First-principles data

| Crystal | Symmetry | Theory | Energy relative to the P3m1 ordering with 33% unlike pairs [meV atom⁻¹] |
|---|---|---|---|
| LiGeBiSe₃ | Cm, #8 | r2SCAN meta-GGA | 9.779 |